DFT results

* CaAu4ZnIn [I-4m2, no. 119]: SevenNet-l3i5 (machine-learned potential) formation energy from the elements -0.46 eV/atom
* B5PAsSb3 [R3m, no. 160]: SevenNet-0 (machine-learned potential) Voigt–Reuss–Hill shear modulus 46.92 GPa, VRH Young's modulus 125.3 GPa, elastic tensor component C11 200.0 GPa, elastic tensor component C12 99.97 GPa, elastic tensor component C13 82.85 GPa, elastic tensor component C33 208.1 GPa
* orthorhombic LaYO3 [Pnma], +2.4% biaxial strain in the (001) plane, other dimensions held: r2SCAN+D3(BJ)-ATM mean clamped-ion dielectric constant 4.215, mean long-wavelength refractive index 2.053
* Co2NiGe2 [R3m, no. 160], pressurized to 4 GPa: AM05 average volume per atom 11.4 Å^3/atom